Calculations on Sr<sub>3</sub>Ga<sub>3</sub>TaSi<sub>2</sub>O<sub>14</sub> [P321] (600 K) with DFT (r2SCAN) yield a κ<sub>L</sub> along a of 1.1 W/(m K), a lattice contribution to the b-axis thermal conductivity of 1.1 W/(m K) and a lattice thermal conductivity along the c axis of 1.5 W/(m K).